Computed values

According to r2SCAN-D4//ωB97X-D3(BJ), the gas-phase addition WOCl4 + N2H4 → W(NH2NH)(OH)Cl4 (remark: not checked against measurements) has a molar reaction enthalpy ΔrH at T = 298 K of -42.4 kJ mol⁻¹.

At the PBE0-D3(BJ)//ωB97X-D3(BJ) level, the gas-phase abstraction Cu(iPr-amd) + Cl → Cu(CH3CH(CH2)NC(CH3)NCH(CH3)CH3) + HCl (iPr-amd: N,N'-diisopropylacetamidinate) (remark: the same calculation in ωB97M-V missed its lab check on transition metals' reaction enthalpies) shows a molar reaction enthalpy ΔrH at T = 298 K of -47.8 kJ mol⁻¹.

According to PBE0-D3(BJ)//ωB97X-D3(BJ), ScCl3 + SiH4 → Sc(SiH3)Cl2 + HCl (silylation, gas phase) (remark: not checked against measurements) has a molar reaction enthalpy ΔrH at T = 298 K of 211.9 kJ mol⁻¹.

At the ωB97M(2)//PBE0-D3(BJ) level, the gas-phase reaction SiI3CH2CHCH2 → CH2CHCH2 + SiI3 (remark: not checked against measurements) shows an enthalpy change for the reaction at 298 K of 297.9 kJ mol⁻¹.

At the ωB97M-V//PBE0-D3(BJ) level, the gas-phase reaction VO(OiPr)3 → VO(OH)(OiPr)2 + propene (remark: not checked against measurements) shows a ΔH(298 K) of reaction of 74.1 kJ mol⁻¹, a ΔG_rxn at 298 K and 1 bar of 15 kJ mol⁻¹, a ΔG_rxn at 500 K and 1 bar of -27 kJ mol⁻¹ and a ΔG_rxn at 700 K and 1 bar of -69 kJ mol⁻¹.

At the r2SCAN-D4//PBE0-D3(BJ) level, the gas-phase reaction RhF6 → RhF4 + F2 (remark: not checked against measurements) shows an enthalpy change for the reaction at 298 K of 296.3 kJ mol⁻¹.

According to rev-vdW-DF2//PBE0-D3(BJ), the gas-phase reaction Al(C2H5)2Cp → AlCp + CH3CH2CH2CH3 (remark: not checked against measurements) has an enthalpy change for the reaction at 298 K of 5.0 kJ mol⁻¹.

According to ωB97M-V//PBE0-D3(BJ), the gas-phase reaction Mo(C6H6)2 → Mo(C6H6) + C6H6 (remark: not checked against measurements; unsure, as CCSD(T) disagrees) has an enthalpy change for the reaction at 298 K of 326.7 kJ mol⁻¹.

At the ωB97M-V//ωB97X-D3(BJ) level, the gas-phase protolysis Pt(acac)2 + HCl → Pt(acac)Cl + Hacac (Hacac: acetylacetone (enol), acac: acetylacetonate) (remark: this method missed its lab check on transition metals' reaction enthalpies) shows a molar reaction enthalpy ΔrH at T = 298 K of 105.5 kJ mol⁻¹, a reaction Gibbs energy ΔrG at 100 °C and 1 bar of 71.7 kJ mol⁻¹, a reaction Gibbs energy ΔrG at 200 °C and 1 bar of 62.5 kJ mol⁻¹, a reaction Gibbs energy ΔrG at 300 °C and 1 bar of 53.3 kJ mol⁻¹ and a reaction Gibbs energy ΔrG at 400 °C and 1 bar of 44.3 kJ mol⁻¹.

At the ωB97M(2)//PBE0-D3(BJ) level, the gas-phase reaction Ni(CH2CHCH2)Cp → NiCp + CH2CHCH2 (remark: not checked against measurements; far from the other functionals) shows an enthalpy change for the reaction at 298 K of 412.5 kJ mol⁻¹.

At the ωB97M(2)//PBE0-D3(BJ) level, the gas-phase reaction SiI3CH3 → SiI2CH3 + I shows an enthalpy change for the reaction at 298 K of 299.3 kJ mol⁻¹.

According to rev-vdW-DF2//PBE0-D3(BJ), the gas-phase reaction Rh(cod)Cp → Rh(cyclo[CH2CH2CHCHCH2CHCHCH]) + CpH (cod: 1,5-cyclooctadiene) (remark: not checked against measurements; a ground state's spin is unsure) has an enthalpy change for the reaction at 298 K of 360.1 kJ mol⁻¹.

At the ωB97M(2)//PBE0-D3(BJ) level, the gas-phase reaction Rh(EtCp)(CO)2 + H2 → RhH(CO)2 + EtCpH (remark: not checked against measurements) shows a ΔH(298 K) of reaction of 210.1 kJ mol⁻¹.

At the ωB97M-V//PBE0-D3(BJ) level, the gas-phase reaction MoOCl2 → MoCl2 + O (remark: not checked against measurements) shows an enthalpy change for the reaction at 298 K of 634.5 kJ mol⁻¹.

According to PBE0-D3(BJ), the gas-phase reaction Ga(NEt2)3 + H2O → Ga(NEt2)2(OH) + HNEt2 (remark: not checked against measurements) has a ΔH(298 K) of reaction of -24.2 kJ mol⁻¹ and a ΔS_rxn at 298 K and 1 bar of 47 J/(mol K).

At the CCSD(T)//ωB97X-D3(BJ) level, the ligand redistribution WOF4(g) + AlH3(g) → WH(O)F3(g) + AlH2F(g) (remark: not checked against measurements) shows a molar reaction enthalpy ΔrH at T = 298 K of -59.8 kJ mol⁻¹.

According to PBE0-D3(BJ), the gas-phase reaction SiH2I2 + H2O → SiHI2(OH) + H2 has a ΔH(298 K) of reaction of -81.4 kJ mol⁻¹ and a ΔS_rxn at 298 K and 1 bar of -24 J/(mol K).

According to rev-vdW-DF2//PBE0-D3(BJ), the gas-phase reaction W((CH3)3CN)2(N(CH3)2)2 → W((CH3)3CN)(N(CH3)2)2 + (CH3)3CN (remark: not checked against measurements; a species has a lower, rearranged form) has an enthalpy change for the reaction at 298 K of 525.5 kJ mol⁻¹.

According to rev-vdW-DF2//PBE0-D3(BJ), the gas-phase reaction Al(dmap)(CH3)2 → Al(CH3NCH2CH(CH3)O)(CH3)2 + CH3 (dmap: 1-dimethylamino-2-propoxide) (remark: not checked against measurements) has an enthalpy change for the reaction at 298 K of 302.6 kJ mol⁻¹.

At the r2SCAN-D4//PBE0-D3(BJ) level, the gas-phase reaction Al(C2H5)F2 → Al(C2H5)F + F (remark: not checked against measurements) shows an enthalpy change for the reaction at 298 K of 644.5 kJ mol⁻¹.

At the ωB97M(2)//PBE0-D3(BJ) level, the gas-phase reaction Sc(iPr)3 → ScH(iPr)2 + propene (remark: not checked against measurements) shows a ΔH(298 K) of reaction of 100.5 kJ mol⁻¹.

At the ωB97M(2)//PBE0-D3(BJ) level, the gas-phase reaction SiF3(NHiPr) → SiHF3 + HN=CMe2 (remark: not checked against measurements) shows a ΔH(298 K) of reaction of 154.8 kJ mol⁻¹.

According to CCSD(T)//PBE0-D3(BJ), the gas-phase reaction cyclo[CH(SiH3)CHCHCHCH] → cyclo[C(SiH3)CHCHCHCH] + H (remark: not checked against measurements) has an enthalpy change for the reaction at 298 K of 352.1 kJ mol⁻¹.

According to CCSD(T)//PBE0-D3(BJ), the gas-phase reaction AlF2I → AlF2 + I (remark: not checked against measurements) has an enthalpy change for the reaction at 298 K of 336.8 kJ mol⁻¹.